DFT results

amorphous SiO2 with an OH coverage of 4.1 nm⁻², etch step (*O)3Si(OH) + H2O(g) + H2O(g) → (*O)2Si(OH)2 + *OH + H2O(g) (H2O breaking the Si-O back bond, with a second H2O as the proton's relay), initial Si site coordination: 4 O at 1.59/1.61/1.64/1.65 Å, A_cell = 1.45 nm²
functional: ωB97M-V//r²SCAN+rVV10
remark: r2SCAN+rVV10 missed its lab check on barriers; a higher saddle may lie on the way; one patch of a glass that a learned potential made; one site of one small amorphous model; the surface is metastable, as it has a lower form
ΔE‡ relative to the adsorbed state: 1.40 eV
transition-state energy relative to the separated reactants: 0.13 eV
reverse reaction barrier with the products still adsorbed: 1.78 eV